We ran transition-state theory on RPBE//r²SCAN+rVV10 on the etch step (*N)GeF3 + HF(g) → *NH + GeF4(g) (HF breaking the last Ge-N back bond; once the site has reacted with 2 HF; Ge in place of the reacting Si atom; the site also has a dative bond to *NH; the site also has a dative bond to *NH2) on β-Si3N4(0001) with 6.0 NH2 and 6.0 NH per nm² (1.50 nm² cell) (remark: r2SCAN+rVV10 missed its lab check on barriers; a higher saddle may lie on the way; other bonds change too; the reference surface relaxed to a lower form) and found that its log base 10 of the number of barrier crossings per second per open site from the gas at 25 °C and 1 Torr is -15.0, its log base 10 of the number of barrier crossings per second per open site from the gas at 250 °C and 1 Torr is -7.0, its log base 10 of the number of barrier crossings per second per open site from the gas at 600 °C and 1 Torr is -2.6, its log₁₀ of the surface reaction rate constant k (s⁻¹) from the adsorbed state at 25 °C is -10.2, its log₁₀ of the surface reaction rate constant k (s⁻¹) from the adsorbed state at 250 °C is 0.1 and its log₁₀ of the surface reaction rate constant k (s⁻¹) from the adsorbed state at 600 °C is 5.7.
We ran transition-state theory on rev-vdW-DF2//r²SCAN+rVV10 on the etch step (*Ge)2(*GeH)Ge• + SF4(g) → (*Ge)2(*GeH)GeF + SF3(g) (the dangling bond taking F from SF4) on (2×1)-reconstructed Ge(100) surface with each dimer atom capped by a single H (supercell cross-section 1.28 nm²) (remark: r2SCAN+rVV10 missed its lab check on barriers; semilocal DFT tends to lower or remove radicals' barriers) and found that its log base 10 of the number of barrier crossings per second per open site from the gas at 25 °C and 1 Torr is 2.9, its log base 10 of the number of barrier crossings per second per open site from the gas at 250 °C and 1 Torr is 2.5, its log base 10 of the number of barrier crossings per second per open site from the gas at 600 °C and 1 Torr is 2.5, its log₁₀ of the surface reaction rate constant k (s⁻¹) from the adsorbed state at 25 °C is 7.0, its log₁₀ of the surface reaction rate constant k (s⁻¹) from the adsorbed state at 250 °C is 9.5 and its log₁₀ of the surface reaction rate constant k (s⁻¹) from the adsorbed state at 600 °C is 10.9.